Computed values

With r2SCAN+U, we obtain for Gd7Cu16ZnO32 (P1) an incompressibility of 159 GPa. With r2SCAN meta-GGA, we obtain for Zr3Ni12In (P-4m2) a theoretical density of 8.82 g/cm³, a signed distance to the hull of all other phases (positive above) of 0 meV/atom, a cohesive energy Ec of 5.08 eV atom⁻¹ and a density of states at the Fermi level of 0.64 per eV per atom. Calculations on Ta4Rh13Pt3 (P4/mmm) with r2SCAN meta-GGA yield a theoretical density of 15.13 g/cm³, a signed distance to the hull of all other phases (positive above) of 37 meV/atom, a cohesive energy Ec of 6.51 eV atom⁻¹ and a density of states at the Fermi level of 0.68 per eV per atom. With r2SCAN meta-GGA, we obtain for the (011) surface of LaPd4B (Pnma) a work function Φ of 3.10 eV. Calculations on a neutral bismuth-site vacancy in SrSn2Bi (Cmcm) with r2SCAN+rVV10 yield a change in total cell magnetization due to one vacancy of 0.00 μ_B. Calculations on NaTi4SiN3(010) (Cmcm) with r2SCAN meta-GGA yield a work function Φ of 1.83 eV. With r2SCANh, we obtain for TaCoSi (F-43m) a computed Eg^dir of 2.41 eV, a computed band gap with SOC of 1.77 eV, a theoretical density of 10.27 g/cm³ and a signed distance to the hull of all other phases (positive above) of 54 meV/atom. With r2SCAN meta-GGA, we obtain for RbNb2O4 (Amm2) a shear modulus of 94 GPa and a modulus of elasticity in tension of 235 GPa. Calculations on Sc4Ta2C5 (P-3m1) with r2SCAN meta-GGA yield a cell volume per atom of 13.2 Å³/atom. With r2SCAN meta-GGA, we obtain for Sr6PbGeO2(121) (Cmcm) a r2SCAN E_ads(NH3, molecular) of -0.68 eV. Calculations on CuSi2P3(010) (Cc) with r2SCAN meta-GGA yield an ionisation energy of 4.97 eV. Calculations on Ti4Ru7As6 (Im-3m) with revTPSS yield an E_form of -0.58 eV atom⁻¹. Calculations on CsInO2 (R-3m) with r2SCAN meta-GGA yield an E_form of -1.64 eV atom⁻¹. With HSE06 hybrid DFT, we obtain for ZnAl3GeN5 (C2221) a computed energy gap of 4.37 eV. With r2SCAN meta-GGA, we obtain for Cs8W3TeO16(111) (Pm) a surface energy per unit area of 0.24 J/m2. Calculations on orthorhombic SrPbO3 (Pnma) with HSE06 hybrid DFT yield a total magnetic moment per atom of 0.00 μB per atom. Calculations on WRe (Amm2) with r2SCAN meta-GGA yield an E_form of 0.04 eV atom⁻¹. With r2SCAN+rVV10, we obtain for a neutral selenium-site vacancy in Sr3Cd2As2Se2 (Pnnm) a change in total cell magnetization due to one vacancy of 0.00 μ_B. With r2SCAN meta-GGA, we obtain for Rb3Ti8O8N4 (P21/m) an incompressibility of 141 GPa. Calculations on Cs4KTiWO3F9 (Pm) with r2SCAN meta-GGA yield a cell volume per atom of 19.9 Å³/atom. With r2SCAN+rVV10, we obtain for Y2Bi2O (C2/m) a total magnetic moment per atom of 0.00 μB per atom. With r2SCAN meta-GGA, we obtain for Dy2ScSi2 (P4/mbm) a shear modulus of 66 GPa and a modulus of elasticity in tension of 159 GPa. With r2SCAN meta-GGA, we obtain for NaRuO4 (I41/a) a maximum local moment m_max of 0.35 μ_B and a net magnetization of 0.00 T. Calculations on Fe5Co3 (Im-3m) with r2SCAN meta-GGA yield a root mean square Fermi velocity of 8.61 10⁵ m/s, an a-axis plasma frequency of 6.13 eV, a Drude plasma frequency for E ∥ b of 6.13 eV and an intraband plasma frequency for c-axis polarisation of 6.13 eV.